Calculated properties

initially bare cubic TaN(100), after adsorbing 15.6 O per nm², 0.77 nm² cell | r²SCAN+rVV10 (remark: a rebuilt layer, which a real surface needn't reach; from a provisional projection; r2SCAN+rVV10's magnetism here may be an artefact; the slab may be too thin; the starting surface has a lower form) | mean O-Ta ICOHP (added O bonded to 3 Ta) -4.81 eV | mean O-Ta bond order ICOBI (added O bonded to 3 Ta) 0.59